| Compound | Space group | Case | Functional | Remark | Result |
|---|---|---|---|---|---|
| MgHg$_2$MnTe$_4$ | P$\bar{4}$m2 | - | DFT-HSE06 | not the ground state | lowest optical phonon at the zone centre (negative if imaginary) 23.84 cm⁻¹ |
| AgCuBr$_6$ | R$\bar{3}$ | - | DFT (LDA) | - | lowest optical phonon at the zone centre (negative if imaginary) 33.13 cm⁻¹ |
| Ti2NiAu | P4mm | +2.4% biaxial strain in the (100) plane, other dimensions held | MACE-MPA-0 (machine-learned potential) | - | lowest optical phonon at the zone centre (negative if imaginary) 103.9 cm⁻¹ |
| perovskite Ti$_3$AlC | - | (001) plane strained biaxially by +1.2% | PET-MAD-S 1.6 (machine-learned potential) | - | lowest optical phonon at the zone centre (negative if imaginary) 235.5 cm⁻¹ |
| In$_4$AlGaP$_2$As$_4$ | Cm | (001) plane strained biaxially by +0.75% | DFT-PBEsol | - | lowest optical phonon at the zone centre (negative if imaginary) 41.99 cm⁻¹ |
| Hg2Zn3SSe4 | R3m | +1.2% biaxial strain in the (11-20) plane | DFT-PBEsol | - | lowest optical phonon at the zone centre (negative if imaginary) 19.89 cm⁻¹ |
| ZnTaVO6 | P1 | +3% biaxial strain in the (001) plane, other dimensions held | DFT-PBEsol | - | lowest optical phonon at the zone centre (negative if imaginary) 59.67 cm⁻¹; mean electronic relative permittivity 3.887; long-wavelength refractive index (mean over directions) 1.972 |
| Co$_2$NiAl$_3$ | C2/m | (001) plane strained biaxially by -1.5% | DFT-PBEsol | - | lowest optical phonon at the zone centre (negative if imaginary) 172.2 cm⁻¹ |